Calculated properties

Compound	Space group	System	Theory	Remark	Result
β-Ga<sub>2</sub>O<sub>3</sub>	-	pair made of gallium-site aluminum and the oxygen self-interstitial, charge -1, spin 1/2, on the Ga site with 6 O at a mean 2.00 Å, about C1 symmetry, nucleus: O with 1 Al at 1.81 Å and 2 Ga at 1.88 to 1.93 Å, 2.12 Å from the atom with the most spin	PBEsol on HSE06 geometries	this charge is never the stable one	isotropic ¹⁷O hyperfine constant A<sub>iso</sub> -46.8 MHz; ¹⁷O dipolar hyperfine coupling T (A∥ = a<sub>iso</sub> + 2T) -34.5 MHz; electric quadrupole interaction constant eQV_zz/h of O-17 2.54 MHz; Voronoi spin population of the atom 0.202 electrons
sapphire (Al<sub>2</sub>O<sub>3</sub>)	-	oxygen-site vacancy, charge +1, spin 1/2, about C2 symmetry, nucleus: O with 4 Al at 1.84 to 1.99 Å, 1.84 Å from the atom with the most spin, mean of 2 alike	r2SCAN on HSE06 geometries	in a test radical the isotropic part was over 25% off the all-electron value	isotropic ¹⁷O hyperfine constant A<sub>iso</sub> -10.3 MHz; ¹⁷O dipolar hyperfine coupling T (A∥ = a<sub>iso</sub> + 2T) -2.44 MHz
HfZrO<sub>4</sub>	Pc, monoclinic	zirconium-site lanthanum, polar orthorhombic phase, Hf and Zr in alternate (001) planes, charge +2, spin 3/2, about C1 symmetry, nucleus: O with 2 Zr at 2.16 to 2.20 Å, 1 Hf at 2.25 Å and 1 O at 2.30 Å, with the most spin	DD-PBE0 on HSE06 geometries	a lower, rearranged state exists; the ground state is unsure; the defect's images may have set the spin's place	isotropic ¹⁷O hyperfine constant A<sub>iso</sub> -17.3 MHz; ¹⁷O dipolar hyperfine coupling T (A∥ = a<sub>iso</sub> + 2T) -30.9 MHz; electric quadrupole interaction constant eQV_zz/h of O-17 -9.07 MHz; Voronoi spin population of the atom 0.601 electrons
monoclinic HfO2	P21/c	N on O's site next to interstitial H, charge +1, spin 1/2, on the O site with 3 Hf at a mean 2.08 Å, about C1 symmetry, nucleus: O with 3 Hf at 2.05 to 2.14 Å, 2.7 Å from the atom with the most spin	r2SCAN on HSE06 geometries	this charge is never the stable one; in a test radical the isotropic part was over 25% off the all-electron value	isotropic ¹⁷O hyperfine constant A<sub>iso</sub> -8.41 MHz; ¹⁷O dipolar hyperfine coupling T (A∥ = a<sub>iso</sub> + 2T) -6.25 MHz
baddeleyite (ZrO<sub>2</sub>)	-	pair made of the oxygen self-interstitial and the oxygen self-interstitial, charge +1, spin 1/2, about C1 symmetry, nucleus: O with 3 Zr at 2.07 to 2.15 Å and 1 O at 2.24 Å, 2.24 Å from the atom with the most spin	r2SCAN on HSE06 geometries	in a test radical the isotropic part was over 25% off the all-electron value	isotropic ¹⁷O hyperfine constant A<sub>iso</sub> -33.8 MHz; ¹⁷O dipolar hyperfine coupling T (A∥ = a<sub>iso</sub> + 2T) -28.0 MHz
B1 MgO	-	oxygen-site phosphorus, charge +2, spin 1/2, about C2 symmetry, nucleus: O with 1 P at 1.74 Å and 4 Mg at 2.07 to 2.26 Å, 1.74 Å from the atom with the most spin	HSE	this charge is never the stable one	isotropic ¹⁷O hyperfine constant A<sub>iso</sub> -2.53 MHz; ¹⁷O dipolar hyperfine coupling T (A∥ = a<sub>iso</sub> + 2T) -7.69 MHz; electric quadrupole interaction constant eQV_zz/h of O-17 -8.84 MHz; asymmetry parameter η 0.02; Voronoi spin population of the atom 0.041 electrons; s-orbital spin population in the atom's PAW sphere 0.001 electrons
rutile GeO2	P42/mnm	N on O's site next to a vacancy of O, charge +2, spin 1/2, about C2v symmetry, nucleus: O with 3 Ge at 1.87 to 1.93 Å, 2.77 Å from the atom with the most spin, mean of 4 alike	HSE	-	isotropic ¹⁷O hyperfine constant A<sub>iso</sub> -0.66 MHz; ¹⁷O dipolar hyperfine coupling T (A∥ = a<sub>iso</sub> + 2T) -1.74 MHz; electric quadrupole interaction constant eQV_zz/h of O-17 7.62 MHz; asymmetry parameter η 0.04; Voronoi spin population of the atom 0.007 electrons; N<sub>p</sub>↑ − N<sub>p</sub>↓ in the atom's PAW sphere 0.006 electrons
alpha-quartz SiO<sub>2</sub>	P3<sub>2</sub>21, trigonal	interstitial boron, charge +2, spin 1/2, about C1 symmetry, nucleus: O with 1 B at 1.54 Å and 2 Si at 1.71 to 1.76 Å, 1.54 Å from the atom with the most spin	DD-PBE0 on HSE06 geometries	this charge is never the stable one	isotropic ¹⁷O hyperfine constant A<sub>iso</sub> -31.4 MHz; ¹⁷O dipolar hyperfine coupling T (A∥ = a<sub>iso</sub> + 2T) -6.22 MHz; electric quadrupole interaction constant eQV_zz/h of O-17 6.52 MHz; Voronoi spin population of the atom 0.039 electrons
rutile TiO<sub>2</sub>	P4<sub>2</sub>/mnm, tetragonal	titanium-site copper, charge 0, spin 3/2, about C1 symmetry, nucleus: O with 2 Ti at 1.87 to 1.98 Å and 1 Cu at 1.97 Å, 1.97 Å from the atom with the most spin, mean of 2 alike	PBEsol on HSE06 geometries	a lower, rearranged state exists	isotropic ¹⁷O hyperfine constant A<sub>iso</sub> -19.6 MHz; ¹⁷O dipolar hyperfine coupling T (A∥ = a<sub>iso</sub> + 2T) -6.07 MHz; electric quadrupole interaction constant eQV_zz/h of O-17 -4.03 MHz; Voronoi spin population of the atom 0.132 electrons
InGaZnO<sub>4</sub>	P2/m, monoclinic	pair made of zinc-site aluminum and oxygen-site nitrogen, Ga and Zn ordered in rows, charge +1, spin 1/2, on the O site with 2 Ga and 2 Zn at a mean 2.03 Å, about Cs symmetry, nucleus: O with 1 Al at 1.84 Å and 3 In at 2.22 to 2.23 Å, 2.7 Å from the atom with the most spin	r2SCAN on HSE06 geometries	in a test radical the isotropic part was over 25% off the all-electron value	isotropic ¹⁷O hyperfine constant A<sub>iso</sub> -11.3 MHz; ¹⁷O dipolar hyperfine coupling T (A∥ = a<sub>iso</sub> + 2T) -6.95 MHz
wurtzite ZnO	P63mc	Se on O's site, charge +1, spin 1/2, about C1 symmetry, nucleus: O with 4 Zn at 1.93 to 2.02 Å, 3.21 Å from the atom with the most spin	DD-PBE0 on HSE06 geometries	-	isotropic ¹⁷O hyperfine constant A<sub>iso</sub> -14.9 MHz; ¹⁷O dipolar hyperfine coupling T (A∥ = a<sub>iso</sub> + 2T) -14.5 MHz; electric quadrupole interaction constant eQV_zz/h of O-17 -1.12 MHz; Voronoi spin population of the atom 0.086 electrons
zircon-type HfSiO<sub>4</sub>	-	oxygen-site nitrogen, charge +3, spin 1, about C1 symmetry, nucleus: O with 1 N at 1.29 Å, 1 Si at 1.77 Å and 1 Hf at 2.68 Å, 1.29 Å from the atom with the most spin	DD-PBE0 on HSE06 geometries	this charge is never the stable one; a lower, rearranged state exists	isotropic ¹⁷O hyperfine constant A<sub>iso</sub> -18.1 MHz; ¹⁷O dipolar hyperfine coupling T (A∥ = a<sub>iso</sub> + 2T) 13.7 MHz; electric quadrupole interaction constant eQV_zz/h of O-17 -9.91 MHz; Voronoi spin population of the atom 0.297 electrons
rutile SnO2	P42/mnm	vacancy of Sn, charge -3, spin 1/2, about C1 symmetry, nucleus: O with 2 Sn at 2.06 to 2.10 Å, with the most spin	PBEsol on HSE06 geometries	-	isotropic ¹⁷O hyperfine constant A<sub>iso</sub> -21.0 MHz; ¹⁷O dipolar hyperfine coupling T (A∥ = a<sub>iso</sub> + 2T) -89.8 MHz; electric quadrupole interaction constant eQV_zz/h of O-17 -7.45 MHz; Voronoi spin population of the atom 0.624 electrons
c-In<sub>2</sub>O<sub>3</sub>	-	pair made of indium-site gallium and an indium-site vacancy, charge 0, spin 1/2, on the In site with 6 O at a mean 2.19 Å and the In site with 6 O at a mean 2.19 Å, about C1 symmetry, nucleus: O with 1 O at 1.31 Å and 2 In at 2.44 to 2.47 Å, 1.31 Å from the atom with the most spin	DD-PBE0 on HSE06 geometries	-	isotropic ¹⁷O hyperfine constant A<sub>iso</sub> -45.7 MHz; ¹⁷O dipolar hyperfine coupling T (A∥ = a<sub>iso</sub> + 2T) -81.3 MHz; Voronoi spin population of the atom 0.462 electrons